First-principles data

[r2SCAN+U] Li8Ti4O11 (space group P1): nearest neighbours (Ti–O) = 1.91 Å, nearest neighbours (Li–O) = 1.95 Å